Computed values

| Compound | System | Functional | Remark | Solute segregation energy, referenced to a substitutional site in bulk Cu (negative values favour segregation) [eV] |
|---|---|---|---|---|
| Sc at the Σ17 (410)[001] symmetric tilt grain boundary in fcc Cu | substituting for Cu 2.2 Å from the boundary plane, one solute atom per 0.79 nm² | DFT (r2SCAN) | this method missed its lab check | -0.21 |